First-principles data

LaY2In9 (space group P4/mmm), Ta substituting for Y, 1 in 4 / optB88-vdW / density of states N(E) averaged over approximately EF ± 0.4 eV: 0.457 states/eV per atom
BaCaCu₂Si₂ (space group P3̄m1), Sb dopant on a Si site (SbSi), 1-in-8 replacement / hybrid DFT (HSE06) (remark: doubtful) / density of states N(E) averaged over approximately EF ± 0.4 eV: 0.350 states/eV per atom
delta3-MoN, Fe dopant on a Mo site (FeMo) (site 1 of 2), 1-in-16 replacement / rMS-RPBEl / density of states N(E) averaged over approximately EF ± 0.4 eV: 0.395 states/eV per atom / spin polarization around the Fermi energy: -0.57 % / total magnetic moment per cell: 2.024 μ_B / largest atomic spin magnetic moment: 2.767 μ_B
B2 PdCu, Pt dopant on a Cu site (PtCu), x_Pt = 12.5% / DFT (PBEsol) / density of states N(E) averaged over approximately EF ± 0.4 eV: 0.822 states/eV per atom
NiAs-type AlP, Pd dopant on an Al site (PdAl), 1-in-24 replacement / DFT (r2SCAN) / density of states N(E) averaged over approximately EF ± 0.4 eV: 0.143 states/eV per atom
SnGe₁₃ (space group Imm2), neutral Ge vacancy defect (VGe) (site 1 of 7), 28-atom host supercell / BEEF-vdW / density of states N(E) averaged over approximately EF ± 0.4 eV: 0.172 states/eV per atom
TaMo3Se6Te2 (space group P1), I substituting for Te (next to 1 Mo and 2 Ta), 1 in 4 / rVV10 / density of states N(E) averaged over approximately EF ± 0.4 eV: 0.255 states/eV per atom
YZr₅Zn₆ (space group Immm), neutral Zn antisite on the Zr site (ZnZr) (site 2 of 3), 24-atom host supercell / DFT (PBEsol) / density of states N(E) averaged over approximately EF ± 0.4 eV: 0.682 states/eV per atom
ZrNbMn4 (space group F-43m), Pb substituting for Nb, 1 in 4 / N12 / density of states N(E) averaged over approximately EF ± 0.4 eV: 1.350 states/eV per atom / spin polarization around the Fermi energy: 19.17 % / largest atomic spin magnetic moment: 0.914 μ_B
SrPd2SiAs (space group I4mm), neutral Pd interstitial, 25-atom cell / optPBE-vdW / density of states N(E) averaged over approximately EF ± 0.4 eV: 0.460 states/eV per atom
BaSrRhGe (space group R3m), neutral Ba vacancy defect (VBa), 28-atom host supercell / DFT (PBEsol) / density of states N(E) averaged over approximately EF ± 0.4 eV: 0.908 states/eV per atom
V₅BGe₃ (space group P6₃/mcm), Cr dopant on a vanadium site (Cr_V) (8-fold site), 1-in-20 replacement / HSE12s / density of states N(E) averaged over approximately EF ± 0.4 eV: 0.514 states/eV per atom